Simulation summary

the aqueous cleavage of the Si-O bond of Si(OSiH3)(OH)2-OSiH3 (a cluster model of SiO2) by water, 1 further explicit water, in pure water, associative path | ωB97M-V/SMD//B3LYP-D4 (remark: this method missed its lab check) | gas-phase ΔEel part of the activation Gibbs energy at 25 °C: 39.6 kJ/mol | solvation contribution to the Gibbs free energy of activation (implicit solvent, 25 °C): 15.3 kJ/mol | ΔZPE‡ at 25 °C: 8.1 kJ/mol | thermal enthalpy contribution to the Gibbs free energy of activation at 25 °C: -8.9 kJ/mol | entropic contribution (−TΔS‡) to the Gibbs free energy of activation at 25 °C: 58.2 kJ/mol